Simulation summary

Cr1 Hf2 S4 in No. 12 was studied in r²SCAN, where its density of states at the Fermi level with spin-orbit coupling equals 0.30 per eV per atom and its cohesive energy per atom with spin-orbit coupling (SOC) equals 5.41 eV per atom.
Within r²SCAN, Np2TcIr3P4 in P-4m2 is found to have a 6d orbital population per Np atom (occupied states) of 2.5, a 5f orbital population per Np atom (occupied states) of 4.1, an occupied Np 5f band center relative to the Fermi level of -0.87 eV, a 4d orbital population per Tc atom (occupied states) of 6.2, an occupied Tc 4d band center relative to the Fermi level of -2.44 eV and a 5d orbital population per Ir atom (occupied states) of 7.8.
Br1 Cl2 I1 Li4 in No. 31 was studied in r²SCAN + SOC, where its spin splitting of the valence band equals 0.00 meV and its spin splitting Δ_CB equals 0.00 meV.
Al2 Ga2 Mg7 in No. 2 was studied in r²SCAN, where its average atomic basin volume of magnesium from Bader analysis equals 8.5 Å3, its average atomic basin volume of gallium from Bader analysis equals 40.9 Å3 and its average atomic basin volume of aluminum from Bader analysis equals 43.2 Å3.